1. V2Ru in P-3m1: r2SCAN meta-GGA max. atomic moment 0.58 μ_B, spontaneous magnetization 0.00 T, magnitude of the spin polarisation P at the Fermi energy 0.0 %, E(lowest non-FM order) − E(FM) -3 meV per magnetic atom
2. tetragonal Mn<sub>2</sub>NH in P4/mmm: r2SCAN meta-GGA max. atomic moment 3.22 μ_B, spontaneous magnetization 0.07 T, magnitude of the spin polarisation P at the Fermi energy 22 %, E(lowest non-FM order) − E(FM) -161 meV per magnetic atom
3. tetragonal K<sub>2</sub>BeFeF<sub>6</sub> in I4/mmm: r2SCAN+U max. atomic moment 3.44 μ_B, spontaneous magnetization 0.00 T, E(lowest non-FM order) − E(FM) -1 meV per magnetic atom
4. tetragonal CaMgNi<sub>2</sub>N<sub>2</sub> in P-4m2: r2SCAN meta-GGA max. atomic moment 0.74 μ_B, spontaneous magnetization 0.29 T, magnitude of the spin polarisation P at the Fermi energy 48 %, E(lowest non-FM order) − E(FM) 5 meV per magnetic atom
5. trigonal LiCeCo<sub>2</sub>P<sub>2</sub> in P-3m1: r2SCAN meta-GGA (remark: the magnetic order is undecided) max. atomic moment 0.53 μ_B, spontaneous magnetization 0.00 T, magnitude of the spin polarisation P at the Fermi energy 0.0 %, E(lowest non-FM order) − E(FM) -3 meV per magnetic atom
6. VCr2AlC2 in P63/mmc: r2SCAN meta-GGA max. atomic moment 1.68 μ_B, spontaneous magnetization 0.62 T, magnitude of the spin polarisation P at the Fermi energy 43 %, E(lowest non-FM order) − E(FM) 7 meV per magnetic atom
7. hexagonal americium(III) chloride in P6<sub>3</sub>/m: r2SCAN meta-GGA max. atomic moment 5.84 μ_B, spontaneous magnetization 0.69 T, E(lowest non-FM order) − E(FM) 2 meV per magnetic atom
8. trigonal Ag<sub>6</sub>O in P-3m1: r2SCAN+rVV10 (remark: the magnetic order is undecided) max. atomic moment 0.32 μ_B, spontaneous magnetization 0.04 T, magnitude of the spin polarisation P at the Fermi energy 42 %, E(lowest non-FM order) − E(FM) 0.0 meV per magnetic atom